Simulation summary

DFT-r2SCAN gives GaLi2NaSb2 (space group Pmc2_1) an energy above hull (E_hull) of 52 meV/atom, a cohesive energy of the solid of 2.54 eV atom⁻¹, a crystal density of 4.25 g/cc and a formation energy E_f calculated with spin–orbit coupling (SOC) of -0.518 eV atom⁻¹.
DFT-r2SCAN predicts that IrRhCa2O6 (space group C2/m) has a volume dependence of the magnetic moment, ∂ln m/∂ln V of 0.05 and a bulk modulus of 173 GPa.
DFT-HSE06 gives AgYBaO3 (space group P2_1/m) a theoretical bandgap energy of 3.48 eV.
DFT-r2SCAN gives ZrCaSi2O7 (space group C2) a density of states effective mass for electrons of 3.7 m_e, a conduction band effective density of states Nc at 300 K of 1.8e+20 per cm³, a splitting between the lowest and second-lowest conduction bands of 0.18 eV, a mh* of 3.9 m_e, a density of states effective mass of holes of 5.0 m_e and a Nv at 300 K of 2.8e+20 per cm³.
DFT-r2SCAN gives ZrSc2YSb2 (space group I4mm) a density of electronic states at εF of 0.79 per eV per atom.
DFT-r2SCAN gives PtRh2Mg3 (space group P4/mmm) a formation energy of -0.63 eV atom⁻¹.
DFT-r2SCAN gives NbScC (space group Pmmn) an ε2 at 0.5 eV excluding the intraband (Drude) term of 31, an ε2 at 0.75 eV excluding the intraband (Drude) term of 33, an ε2 at 1 eV excluding the intraband (Drude) term of 31, an ε2 at 1.25 eV excluding the intraband (Drude) term of 26, an ε2 at 1.5 eV excluding the intraband (Drude) term of 24 and an ε2 at 2 eV excluding the intraband (Drude) term of 14.
DFT-r2SCAN gives Co5HfP2 (space group Immm) a net magnetic moment μ of 0.00 μB/atom.
DFT-r2SCAN gives Mn21Cr2C6 (space group P1) a stiffness matrix element C45 of 3.2 GPa, a stiffness matrix element C46 of 1.4 GPa and a stiffness matrix element C56 of 6.6 GPa.
r2SCAN+U gives Co2BaO4 (space group Pmmn) an energy spacing of the two uppermost valence bands of 0.00 eV.
DFT-r2SCAN predicts that La2Cu2O5 (space group C2/c) has a net magnetic moment μ of 0.00 μB/atom.
r2SCAN with spin–orbit coupling gives Tl2Ca4O6(CO3) (space group Imm2) a valence-band spin splitting of 0.00 meV and a conduction-band spin splitting of 0.00 meV.
DFT-r2SCAN gives FeCoAs4 (space group P2/m) an As 4p PDOS per atom integrated over occupied states of 3.4 and a normalized first moment of the occupied As 4p projected density of states about EF of -3.78 eV.
DFT-r2SCAN predicts that Nb6P2N (space group C2/m) has a density of electronic states at εF of 0.46 per eV per atom.
DFT-r2SCAN predicts that Y4In3Al (space group P4/mmm) has a modulus of rigidity of 27.5 GPa, a tensile modulus of 72.0 GPa, a transverse contraction ratio of 0.31, a crystal density of 5.87 g/cc, a bulk modulus of 62.9 GPa and a universal anisotropic index of 4.5.
DFT-r2SCAN gives filled skutterudite Co4LaSb12 a density of states at the Fermi energy including spin-orbit interaction of 0.38 per eV per atom.
r2SCAN+rVV10 predicts that VCuTl2S4 (space group Fddd) has an EFG tensor eigenvalue Vzz for Tl of 3.04 ×10²¹ V/m², an EFG asymmetry parameter η at the Tl site of 0.78, an EFG tensor eigenvalue Vzz for Cu of -1.49 ×10²¹ V/m², an EFG asymmetry parameter η at the Cu site of 0.74, a magnitude of CQ(Cu) of 7.94 MHz and a highest ν_NQR(Cu) of 4.32 MHz.
DFT-r2SCAN gives NpLuO4 (space group P4/mmm) a conduction-band effective mass of 2.10 m_e.
DFT-r2SCAN predicts that MgSbF6 (space group R-3) has a mean Bader atomic volume of magnesium of 4.5 Å³, a mean Bader atomic volume of antimony of 11.4 Å³ and a mean Bader atomic volume of fluorine of 15.8 Å³.
DFT-r2SCAN gives AlRuVTa (space group F-43m) an ε2 at 3 eV excluding the intraband (Drude) term of 29 and an ε2 at 5 eV excluding the intraband (Drude) term of 12.
r2SCAN+rVV10 predicts that RbNdSe4 (space group P4/nbm) has a density of states effective mass for electrons of 1.9 m_e, a conduction band effective density of states Nc at 300 K of 6.8e+19 per cm³, a splitting between the lowest and second-lowest conduction bands of 0.32 eV, a mh* of 0.47 m_e, a density of states effective mass of holes of 1.0 m_e and a Nv at 300 K of 2.7e+19 per cm³.
r2SCAN+rVV10 gives Bi2RuLa5 (space group Pnma) an average net Bader charge per La atom of 1.09 e, an average net Bader charge per Ru atom of -2.04 e and an average net Bader charge per Bi atom of -1.70 e.
DFT-HSE06 gives Bi2Sr3O (space group Cmcm) a theoretical bandgap energy of 0.00 eV.
DFT-r2SCAN predicts that Zr6CoCu (space group I4/mmm) has a net magnetic moment μ of 0.13 μB/atom.
DFT-r2SCAN predicts that SnScCuS3 (space group Cmcm) has a formation energy of -1.10 eV atom⁻¹.
r2SCAN+rVV10 gives InSrP (space group Pnma) an In 5s PDOS per atom integrated over occupied states of 1.1, a normalized first moment of the occupied In 5s projected density of states about EF of -6.97 eV, an In 5p PDOS per atom integrated over occupied states of 2.2, a P 3p PDOS per atom integrated over occupied states of 4.4 and a normalized first moment of the occupied P 3p projected density of states about EF of -3.04 eV.
r2SCAN+rVV10 predicts that C20H14CuO10 (space group P-1) has an EFG tensor eigenvalue Vzz for Cu of -18.1 ×10²¹ V/m², an EFG asymmetry parameter η at the Cu site of 0.22, a magnitude of CQ(Cu) of 96.3 MHz and a highest ν_NQR(Cu) of 48.5 MHz.
r2SCAN+rVV10 gives C8H9NO5S (space group P-1) a B/G ratio of 2.40, a longitudinal speed of sound of 3.73 km s⁻¹, a vt of 1.93 km s⁻¹, a mean acoustic wave velocity of 2.16 km s⁻¹, a Debye temperature of 305 K and a lower limit of lattice thermal conductivity of 0.95 W/m·K.
r2SCAN with spin–orbit coupling predicts that C9H12OS5 (space group P-1) has a valence-band spin splitting of 0.00 meV, a valence-band spin-splitting strength αv of 0.00 eV Å, a conduction-band spin splitting of 0.00 meV and a spin-splitting coefficient αCB of 0.00 eV Å.
DFT-r2SCAN gives the 119Sn Mössbauer spectrum of IrPd3Sn4 (space group Pm) a mean IS (vs. CaSnO3 or SnO2) of 1.81 mm/s.
DFT-r2SCAN predicts that GaPt3B (space group R32) has an ε1 at 633 nm of -4.6 and an Im(ε) at 633 nm of 23.
DFT-r2SCAN gives CrYb2H6 (space group Fm-3m) a m(Yb) of 0.24 μ_B and a m(Cr) of 1.15 μ_B.